DFT results

With GGA-PBE, we obtain for ordered Ge₀.₂₅Si₀.₇₅O₂ (C2) a volume of 14 Å³/atom.